| Crystal | Symmetry | Method | Energy of mixing from MnCo2Zn and MnCo2In in the Fm-3m structure [meV/atom] |
|---|---|---|---|
| InZnCo4Mn2 | P4/mmm | PBEsol | 13.13 |